DFT results

At the PBE0@PBE level, the (010) surface plane of AlIn2P2As (#8) (4.1 Å slab) shows an ionization potential (IP) of 6.29 eV.
According to vdW-DF2, ordered Hf0.8Ti0.2C (#12) has a DOS within ~0.4 eV of E_F of 0.149 states/eV per atom.
At the GFN1-xTB (tight binding) level, Ga4As3P (P-43m) shows a cell volume per atom of 23.6 Å³ per atom.
At the HSE06@PBE level, the (110) surface plane of zinc-blende GaN (#216) (4.8 Å slab) shows a calculated band gap of 2.28 eV. When bulk GaN (cubic, F-43m) is measured, the band gap is 3.3 eV.
According to PET-OMat-S (machine-learned potential), the (010) surface plane of AlGaInP3 (#8) (5.9 Å slab) has a surface energy σ of 0.76 J/m2.
At the r²SCAN level, the (100) surface plane of MnP-type CoP (10.0 Å slab) shows a work function φ of 5.21 eV.
According to GGA-PBE, a neutral missing iridium atom in Ir2TiWO8 (#71) (supercell size: 24 atoms, reference: pure elements) (remark: doubtful: it includes the strain energy of another functional's geometry) has a formation energy of 0.32 eV.
At the GGA-PBEsol level, Sn6AuPtGe2 (#1) (remark: doubtful) shows a DOS within ~0.4 eV of E_F of 0.399 states/eV per atom.
According to GGA-PBE, the (100) surface plane of Al2GaCa3Sb (#44) (8.6 Å slab) has a surface energy σ of 0.71 J/m2.
At the RPBE level, Sn2GeSiO8 (C2/m) shows a cell volume per atom of 10.9 Å³ per atom.
At the SevenNet-0 (machine-learned potential) level, Cd3Pb3Se2STe3 (#8) shows a bulk elastic modulus of 45 GPa.
According to GGA-PBEsol, the (010) surface of Ti2HfCN2 (Imm2) (6.5 Å film) has a DOS within ~0.2 eV of E_F of 0.350 states/eV per atom.
According to MACE-MPA-0 (machine-learned potential), Co2FeAl (P4/mmm) has a bulk elastic modulus of 184 GPa.
At the r²SCAN level, W2GaCuO8 (#15) shows a cell volume per atom of 10.8 Å³ per atom.
At the HSE06@PBE level, alpha-PbO2-type GeO2 (Pbcn) shows a calculated min. direct gap of 3.638 eV. In the lab, GeO2 (rutile, P42/mnm) shows a band gap of 4.68 eV.
According to r²SCAN, the (100) surface of FePd2Ni4 (C2/m) (4.2 Å film) has a magnetic moment per atom of 1.05 μ_B/atom.
According to GGA-PBE, the (001) surface plane of SnZnO3 (#12) (23.0 Å slab) has an ionization potential (IP) of 7.70 eV.
At the PET-MAD-S 1.6 (machine-learned potential) level, Zn substituting for Hg in CaHgBi (F-43m) (1 in 8) shows an energy of substitution of 0.10 eV.
At the GGA-PBEsol level, the (010) surface plane of InScYN3 (#44) (9.5 Å slab) shows an ionization potential (IP) of 3.77 eV.
According to r²SCAN, SnGeC2Si8 (#8) has a calculated band gap of 0.00 eV.
At the WC level, CaHgF2I2 (R-3m) shows a calculated min. direct gap of 1.482 eV.
At the GGA-PBE level, Fe4CoNi3Al8 (Pm-3m) shows a formation energy per atom of -0.50 eV/atom.
According to PET-MAD-S 1.6+D3(BJ) (machine-learned potential), a sheet of ZrMo2O8 (P-3m1) (2 layers) has a cleavage energy of 0.50 J/m2.
At the GGA-PBE level, TaNbAl6 (C2/m) shows a DOS within ~0.4 eV of E_F of 0.166 states/eV per atom.